First-principles data

r²SCAN+rVV10 run on orthorhombic SrCdGe [No. 62] finished: net spin moment = 0.0 μB per atom
r²SCAN+rVV10 run on cubic Os2TiSi [No. 225] finished: net spin moment = 0.0 μB per atom
r2SCAN run on tetragonal Hf2Pt2Cu2InAl [No. 115] finished: net spin moment = 0.0 μB per atom
r2SCAN run on orthorhombic ErPd3Si2 [No. 74] (remark: 4f moments left out) finished: net spin moment = 0.0 μB per atom
r2SCAN run on rhombohedral Ti9N10 [No. 166] finished: net spin moment = 0.0 μB per atom
PBEsol run on trigonal Ba5Sb4Te3 [No. 164] finished: net spin moment = 0.0 μB per atom
r2SCAN run on rhombohedral La2Ir [No. 166] (remark: the magnetic order is undecided) finished: net spin moment = 0.1 μB per atom
HSE06 run on triclinic Mg7GeMo16O56 [No. 1] finished: net spin moment = 0.0 μB per atom
r²SCAN+rVV10 run on hexagonal AcI3 [No. 194] finished: net spin moment = 0.0 μB per atom
r2SCAN run on monoclinic Mn2Co2GaAl3 [No. 12] finished: net spin moment = 0.0 μB per atom
r2SCAN run on VSiO(PO4)2 [P-1] finished: net spin moment = 0.0 μB per atom
HSE06 run on Zn3SeS2 [Cc] finished: net spin moment = 0.0 μB per atom